Simulation summary

SiO2/Si3N4 stack, Si atom (bonded to 3 O at 1.62 to 1.67 Å and 1 Si at 2.35 Å; 1.4 Å from the defect's centre; 3.1 Å into the amorphous SiO2 from the interface) at an O vacancy (charge 0; 4.0 Å into the amorphous SiO2 from the interface) in a stack by r2SCAN ΔSCF on HSE06 geometries (remark: atoms' shifts narrowly missed their lab check; one small model of the interface; the frozen core made Si's shifts 12% too large in test molecules) → core-level Si 2p binding-energy shift (relative to the same atom without the defect) -0.61 eV
Pca2₁ ZrO2, ε_biax = -3%, (101) film, monodomain, axes: 1 long, 3 along P (P = 0 in fluorite) by r2SCAN+rVV10 (remark: not checked against measurements) → piezoelectric constant e33 -2.29 C/m², piezoelectric constant e31 -1.49 C/m², piezoelectric constant e32 -2.74 C/m², piezoelectric constant e15 -0.24 C/m², piezoelectric constant e24 0.70 C/m²
AlN(10-10) fully covered with Al–NH2 and N–H groups (one adsorbate per top-layer Al or N), band of the rock of NH2 bonded to Al (mixed with the wag of NH2 bonded to Al; the lower in wavenumber of 2 such; 4 modes per cell) at the reacting site after the step N-H* + HfCl4 → N-HfCl3* + HCl, simulation cell of 0.9 nm² by r2SCAN+rVV10 (remark: not checked against measurements; noisy force constants; the product may have lower forms; less sure, as it couples to atoms that were held) → infrared intensity (per cell, field normal to the surface) 1.9 km/mol
isolated Tc⁰–In⁰ atom pair, unrestricted formalism, lowest electronic state obtained by scalar-relativistic r2SCAN → expectation value of S² (0.8 Å apart) 0.00, expectation value of S² (0.9 Å apart) 0.00, expectation value of S² (1 Å apart) 0.00, expectation value of S² (1.1 Å apart) 0.00, expectation value of S² (1.2 Å apart) 0.00, expectation value of S² (1.3 Å apart) 0.00
surface reaction CH3CCCCH2_ads → CH3CCCCH_ads + H_ads on single-crystal Mo(110) by rev-vdW-DF2 (remark: this method missed its lab check) → activation barrier from the adsorbed reactant 0.41 eV
cuprite (dicopper oxide), Al substituting for Cu by r2SCAN meta-GGA → Bader charge of the Al atom (defect charge +2) 2.23 e, Bader charge of the Al atom (defect charge +1) 1.95 e, Bader charge of the Al atom (defect charge 0) 1.70 e
gas-phase ion-pair formation e⁻ + HfCl4(NCMe) → HfCl3(NCMe)⁺ + Cl⁻ + e⁻, NCMe: acetonitrile by ωB97M-V//ωB97X-D3(BJ) (remark: not checked against measurements) → thermochemical threshold energy at 0 K 6.98 eV
amorphous Al2O3 bearing 7.2 OH groups per square nanometer, surface O atom (bonded to H and Al, and to W of the adsorbate; level with the adsorbate-free surface's top heavy atom) beside intact adsorbed WOCl4, adsorption density 0.90 nm⁻² by r2SCAN ΔSCF on r2SCAN+rVV10 geometries (remark: its lab check passed, but had no case like this; one small patch, and a learned potential made the glass; the surface is metastable, as it has a lower form; a bond of the surface opens) → core-level O 1s binding energy (from the vacuum level of the adsorbate-free surface, calibrated to one measured line) 537.22 eV, core-level O 1s binding-energy shift (relative to the substrate's own line) 1.19 eV, initial-state part of the O 1s shift (relative to the substrate's own line) 0.75 eV, final-state (screening) part of the O 1s shift (relative to the substrate's own line) 0.44 eV
gas-phase reaction GeMe3(nBu) → GeHMe3 + C4H8, C4H8: 1-butene by transition-state theory on ωB97M(2)//PBE0-D3(BJ) (remark: not checked against measurements) → log10 of the high-pressure rate constant in s⁻¹ (200 °C) -29.1, log10 of the high-pressure rate constant in s⁻¹ (300 °C) -21.6, log10 of the high-pressure rate constant in s⁻¹ (400 °C) -16.4
β-Si3N4(0001) with 6.0 NH2 and 6.0 NH per nm², band of the antisymmetric N-H stretch of hydrogen-bonded NH2 bonded to Si (the lower in wavenumber of 2 such; 3 modes per cell) at the reacting site after the step N-MoF5* + NH3 → N-MoF4(NH2)* + HF (earlier: MoF6 binds at N-H and loses F as HF; one surface proton had also moved), 1.5 nm² cell by DFT (PBEsol) (remark: not checked against measurements; the product may have lower forms) → infrared intensity (per cell, field normal to the surface) 50 km/mol
gas-phase reaction WOBr → WBr + O by a collision-limit estimate on PBE0-D3(BJ) with Lindemann falloff (remark: not checked against measurements) → log10 of an upper bound on the rate constant in s⁻¹ (300 °C, in 100 Pa of N2) -53.3
a-In-Zn-O (cation ratio In:Zn = 1:3), Zn atom (bonded to 4 O at 1.92 to 2.05 Å), defect-free, melt-quenched sample 3 by r2SCAN with semicore states (remark: such values missed their lab check; a learned potential made the glass) → quadrupole coupling C_Q of ⁶⁷Zn 27.7 MHz
RuCl2(CO)* on Ru(0001) by r2SCAN+rVV10//rev-vdW-DF2 (remark: the same calculation in rev-vdW-DF2 missed its lab check; some starts fell apart, so it may be short-lived) → formation energy (against Ru(s), CH4(g), H2O(g), HCl(g) and H2(g)) -0.71 eV
P42/nmc tetragonal HfO2 containing 6.25% aluminum and 6.25% tantalum on the metal sites, zero external stress, random alloy modelled by one Hf28Al2Ta2O64 SQS by r2SCAN+rVV10 (remark: not checked against measurements; the tetragonal cell is distorted, and is tetragonal only on average) → computed band gap (counting any defect levels) 4.3 eV
wurtzite AlN co-doped with B (16.7% of cation sites) and Y (16.7% of cation sites), zero external stress, random alloy modelled by one Al32B8Y8N48 SQS by HSE06 hybrid DFT → static permittivity perpendicular to c (at fixed strain) 10.43, static permittivity along c (at fixed strain) 12.86
PFBr⁺ formation from gas-phase PF2Br (e⁻ + PF2Br → PFBr⁺ + F + 2e⁻) by B2GP-PLYP-D3(BJ)//ωB97X-D3(BJ) (remark: not checked against measurements) → thermochemical threshold energy at 0 K 13.75 eV